DFT results

[r²SCAN] CaMgTi2O6 (C2/c): mean atomic volume = 12.5 Å^3/atom
[r2SCAN+rVV10] Ba1 I8 Na6 (Fm-3m): mean atomic volume = 36.1 Å^3/atom